Computed values

| formula | symmetry | case | method | remark | bulk modulus [GPa] |
|---|---|---|---|---|---|
| MoGeO4 | Cmmm | - | SevenNet-0 (machine-learned potential) | doubtful: it relaxed to a cell whose proportions differ from the given one's by over 8% | 204 |
| Ba3SnTi2O9 | Amm2 | - | MACE-MPA-0+D3(BJ) (machine-learned potential) | - | 121 |
| Hg3SSeTe | P3m1 | - | SevenNet-0 (machine-learned potential) | - | 39 |
| TlGaSb2 | P-4m2 | - | r2SCAN | - | 43 |
| K2TaBiO6 | Fm-3m | - | r2SCAN | - | 161 |
| Li2MgPb | P63/mmc | - | MACE-MPA-0 (machine-learned potential) | - | 29 |
| Cd6STe5 | Cm | - | PET-OMat-S (machine-learned potential) | - | 37 |
| In4As3Sb | Pc | - | PET-OMat-S (machine-learned potential) | - | 44 |
| Na5Cd2As3 | I4/mmm | - | PET-OMat-S (machine-learned potential) | - | 30 |
| Ge2Sc2Te5 | P-3m1 | - | LDA | - | 41 |
| CdHgZnTe3 | Imm2 | - | Stillinger-Weber (force field) | - | 46 |
| MoGeHf | I4mm | - | MACE-MPA-0 (machine-learned potential) | - | 176 |
| InGa2PAs2 | P3m1 | - | PET-OMat-S (machine-learned potential) | - | 57 |
| Cu4In3AlO8 | P2/m | - | MACE-MPA-0 (machine-learned potential) | - | 126 |
| TaSbO5 | P1 | P1 ordering, 67% unlike pairs | SevenNet-l3i5 (machine-learned potential) | - | 175 |
| Pb2CuH6 | I4/mmm | - | PET-OMAD-S (machine-learned potential) | doubtful: it relaxed to a cell whose proportions differ from the given one's by over 8% | 65 |